TiWCN in P3m1, -3% axial strain along [0001] at fixed cross-section | LDA | electronic density of states near the Fermi level (within about 0.2 eV) 0.501 states/eV per atom | mean magnitude of the group velocity on the Fermi surface 2.515 10⁵ m/s | maximum local spin moment 0.000 μB | strain-induced change in total energy 25.21 meV per atom | σ (uniaxial, tension positive) -28.71 GPa
Mo$_3$Ir in Pm$\bar{3}$n, (110) biaxial strain, ε = +0.75% | r2SCAN | electronic density of states near the Fermi level (within about 0.2 eV) 1.150 states/eV per atom | strain-induced change in total energy 2.294 meV per atom | average of the two in-plane principal stresses (tension taken as positive) 3.309 GPa
Ti$_2$VTa$_2$C$_5$ in R$\bar{3}$m, (0001) biaxial strain, ε = -0.75% | PBEsol (remark: doubtful: the k-mesh, or the interpolation on it, may be too coarse) | electronic density of states near the Fermi level (within about 0.2 eV) 0.327 states/eV per atom
HfSnS$_2$Se$_2$, 2D sheet | PBE | electronic density of states near the Fermi level (within about 0.2 eV) 0.164 states/eV per atom
AgAlTe2 in Amm2 | LDA | electronic density of states near the Fermi level (within about 0.2 eV) 0.233 states/eV per atom | mean magnitude of the group velocity on the Fermi surface 9.451 10⁵ m/s
TiMo2NiSi4 in Pm | LDA (VWN) | electronic density of states near the Fermi level (within about 0.2 eV) 0.501 states/eV per atom
SmPd2Ga2 in I4/mmm, -0.8% uniaxial strain along [100] | r2SCAN (remark: doubtful: the cells may be in different spin or electronic states, so their differences needn't come from the stated change) | electronic density of states near the Fermi level (within about 0.2 eV) 1.081 states/eV per atom | spin polarization ratio near the Fermi energy 46.55 % | maximum local spin moment 5.356 μB
CoNiAl$_2$ in P2/m, under biaxial strain of +1.5% in the (010) plane, other dimensions fixed | PBE | electronic density of states near the Fermi level (within about 0.2 eV) 0.688 states/eV per atom | mean magnitude of the group velocity on the Fermi surface 3.395 10⁵ m/s | spin polarization ratio near the Fermi energy -40.70 % | maximum local spin moment 0.841 μB | strain-induced change in total energy 5.508 meV per atom | average of the two in-plane principal stresses (tension taken as positive) 4.738 GPa
HfZr$_3$N$_4$ in Cmmm | vdW-DF-C09 | electronic density of states near the Fermi level (within about 0.2 eV) 0.320 states/eV per atom
ZrTaSiGe in Pmm2 | PW91 | electronic density of states near the Fermi level (within about 0.2 eV) 0.410 states/eV per atom
In$_2$GaSe$_4$, 2D sheet | RPBE | electronic density of states near the Fermi level (within about 0.2 eV) 0.424 states/eV per atom
CaAl2Si2 in P-3m1 | LDA | electronic density of states near the Fermi level (within about 0.2 eV) 0.147 states/eV per atom
ScTi3N4 in Pm-3m | PBE | electronic density of states near the Fermi level (within about 0.2 eV) 0.390 states/eV per atom
Hf$_4$NbN$_5$ in I4/mmm | LDA (remark: doubtful) | electronic density of states near the Fermi level (within about 0.2 eV) 0.328 states/eV per atom
AgCu$_2$Sb in R$\bar{3}$m, at 4.5 GPa | PBEsol | electronic density of states near the Fermi level (within about 0.2 eV) 0.324 states/eV per atom
rhombohedral antimony in R$\bar{3}$m | LDA (remark: doubtful) | electronic density of states near the Fermi level (within about 0.2 eV) 0.067 states/eV per atom